Calculated properties

Calculations on shandite-type Sn₂Co₃S₂ with DFT-r2SCAN yield a states at the Fermi level of 0.25 per eV per atom.

Calculations on Au₂AgCu₂Pd₂ (C2/m) with DFT-r2SCAN yield a states at the Fermi level of 0.28 per eV per atom.

With DFT-r2SCAN, we obtain for Fe₈VSc₃ (R3m) a states at the Fermi level of 0.48 per eV per atom.

With DFT-r2SCAN, we obtain for MgGa4 (Imma) a states at the Fermi level of 0.37 per eV per atom.